DFT results

transition-state theory on optB88-vdW//r²SCAN+rVV10 gives the reaction O-H* + Hf(NMe2)4 → O-Hf(NMe2)3* + HNMe2 (Hf(NMe2)4 = tetrakis(dimethylamido)hafnium) at a full inhibitor layer of hexanethiol (bound by HexSH + OH* → C6H13S* + H2O; 4.2 per nm²), less one molecule per cell, on amorphous HfO2 with 6.7 OH per nm² (1.19 nm² cell, gas at 10 Pa) (remark: not checked against measurements; from a constrained structure, not a true saddle; one patch of a glass that a learned potential made; the top may be a constrained point on the way into the layer; with estimated vibrations) a log10 of the rate constant from the adsorbed state in s⁻¹ at 250 °C of -3.5.